Computed values

DFT-PBEsol gives cubic potassium niobate (sheared by +0.75% between the [001] and [110] axes) an elastic strain energy of 0.216 meV/atom and a shearing stress of 0.709 GPa.
PET-MAD-S 1.6 (machine-learned potential) predicts that As1 Ga1 In1 N1 (space group P3m1, no. 156) ((0001) biaxial strain, ε = +1.6%) has an elastic strain energy of 2.795 meV/atom and a ⟨σ∥⟩ (tension positive) of 1.487 GPa.
DFT (LDA) predicts that K1 Mg1 Sb1 (space group P4/nmm, no. 129) ((110) biaxial strain, ε = -4.5%) (remark: doubtful) has an elastic strain energy of 26.39 meV/atom.
spline MEAM (force field) gives R8 silicon (space group R-3, no. 148) ((0001) biaxial strain, ε = -0.5%) (remark: doubtful: this method may have relaxed the cell to another structure than the given one) an elastic strain energy of 1.038 meV/atom and a ⟨σ∥⟩ (tension positive) of -1.932 GPa.
DFT (LDA) predicts that SnSi5Ge6 (space group Pmm2) (+1.5% uniaxial strain along [010], other dimensions held) has an elastic strain energy of 2.434 meV/atom and a uniaxial stress (+ tensile, − compressive) of 2.373 GPa.
DFT-PBEsol predicts that MgTi2O4 (space group Fd-3m) (+2% biaxial strain in the (001) plane) (remark: doubtful) has an elastic strain energy of 4.935 meV/atom and a ⟨σ∥⟩ (tension positive) of 3.729 GPa.
PBE+D3(BJ) predicts that ordered W0.75Mo0.25SSe (space group Pmm2, no. 25) ((010) biaxial strain, ε = -1%) has an elastic strain energy of 3.262 meV/atom and a ⟨σ∥⟩ (tension positive) of -2.741 GPa.
DFT-PBE predicts that B3 N2 P1 (space group Imm2, no. 44) (sheared by +3% between the [001] and [100] axes) has an elastic strain energy of 5.829 meV/atom and a shearing stress of 7.990 GPa.
CHGNet 0.3.0 (machine-learned potential) predicts that O6 Si2 Ti1 (space group C222, no. 21) ((001) biaxial strain, ε = +2%) has an elastic strain energy of 3.398 meV/atom and a ⟨σ∥⟩ (tension positive) of 1.663 GPa.
PET-OMat-S+D3(BJ) (machine-learned potential) predicts that ordered W0.5Mo0.5Se0.25S1.75 (space group Cm, no. 8) (+3% equibiaxial strain in (100), other strain components zero) has an elastic strain energy of 25.49 meV/atom and a ⟨σ∥⟩ (tension positive) of 7.299 GPa.
SevenNet-0 (machine-learned potential) predicts that Au3CdSn (space group P3m1) (+3.6% shear strain between [11-20] and [0001]) has an elastic strain energy of 0.095 meV/atom and a shearing stress of 0.058 GPa.
SevenNet-l3i5 (machine-learned potential) gives ordered Cs0.5Rb0.5Ga3 (space group Cm, no. 8) (sheared by +3.6% between the [010] and [100] axes) an elastic strain energy of 0.851 meV/atom and a shearing stress of 0.289 GPa.
DFT-PBEsol gives ordered Hf0.5Zr0.25Ti0.25O2 (space group C222, no. 21) ((001) biaxial strain, ε = +1.2%) an elastic strain energy of 2.094 meV/atom and a ⟨σ∥⟩ (tension positive) of 2.178 GPa.
MACE-MPA-0 (machine-learned potential) predicts that C1 In2 Te1 (space group R3m, no. 160) ((0001) biaxial strain, ε = +2%) has an elastic strain energy of 5.568 meV/atom and a ⟨σ∥⟩ (tension positive) of 1.717 GPa.
DFT (LDA) gives wurtzite Si0.5Ge0.5 (under uniaxial strain of -2.4% in the [0001] direction) an elastic strain energy of 7.571 meV/atom and a uniaxial stress (+ tensile, − compressive) of -4.969 GPa.
DFT-PBEsol predicts that O6 Sn1 Ti1 Zn2 (space group R3, no. 146) (under uniaxial strain of +1.5% in the [0001] direction) has an elastic strain energy of 1.363 meV/atom and a uniaxial stress (+ tensile, − compressive) of 2.938 GPa.